C at an interstitial site near the interface between (1-100)-oriented 4H-SiC and its SiO2 overlayer, 0.1 Å into the amorphous SiO2 from interface 1, bonded to 1 C + 1 O + 1 Si at charge +2, bonded to 1 C + 3 Si at charge -2 by r²SCAN (remark: one site in one model; a metastable level in HSE06; includes a wider rearrangement of the stack; the same calculation in HSE06 missed its lab check) => (+1/0) charge transition level above the VBM of 4H-SiC 0.53 eV